DFT results

When tritin tetroxide (P2_1/c) (+3% (100) biaxial strain, out-of-plane dimension fixed) is calculated with rev-vdW-DF2, the elastic strain energy is 12.23 meV per atom and the avg. in-plane stress (+ = tension) is 3.947 GPa.
We ran G0W0+BSE on arsenous chloride (R-3) (P = 2 GPa) and found that its binding energy E_bind of the lowest momentum-direct exciton is 0.962 eV, its photon energy of the first optically allowed exciton resonance is 4.856 eV and its refractive index n at 589 nm with electron-hole interaction is 1.988.
When ordered MgSn0.5Si0.5N2 (I-4) is calculated with PBEsol+D3, the elastic stiffness coefficient c13 is 129.2 GPa, the elastic stiffness coefficient c33 is 160.8 GPa, the elastic stiffness coefficient c44 is 119.6 GPa, the Hill-averaged Poisson ratio is 0.295, the polycrystalline P-wave velocity is 7.481 km/s and the speed of sound (shear waves, polycrystal) is 4.030 km/s.
When Mg7S2Se2Te3 (R3m) (-0.75% isotropic strain within the (11-20) plane) is calculated with PBEsol, the volume per atom is 28 Å³ per atom.